1. (110)-oriented BaTiO3/BaZrO3 perovskite superlattice, alternating layers 2 and 2 cation planes thick, mechanically free: HSE06 on r2SCAN+rVV10 geometries (remark: not checked against measurements) ΔE vs. 0.5 BaTiO3 (perovskite) + 0.5 BaZrO3 (perovskite) 14.0 meV per formula unit